Simulation summary

## intermetallic SrHg (Pm-3m, cubic)
r2SCAN meta-GGA results
interband part of Im ε(ω) at a photon energy of 0.5 eV: 50
interband part of Im ε(ω) at a photon energy of 0.75 eV: 49
interband part of Im ε(ω) at a photon energy of 1 eV: 19
interband part of Im ε(ω) at a photon energy of 1.25 eV: 12
interband part of Im ε(ω) at a photon energy of 1.5 eV: 13
interband part of Im ε(ω) at a photon energy of 2 eV: 6.9

## intermetallic Mg2Ag8In (Imm2, orthorhombic)
r2SCAN meta-GGA results
reflectance at 450 nm: 67 %
reflectance at 550 nm: 85 %
reflectance at 633 nm: 88 %
reflectance at 650 nm: 88 %